{"formula": "C₁₃H₉AgN₄O₃", "sg": "Cc", "xc": "r²SCAN+rVV10", "formation energy per atom [eV atom⁻¹]": -0.03}
{"formula": "SrCaPdPt", "sg": "Amm2", "xc": "r2SCAN", "second-order elastic constant C44 [GPa]": 23.5, "second-order elastic constant C55 [GPa]": 32.9, "second-order elastic constant C66 [GPa]": 29.6}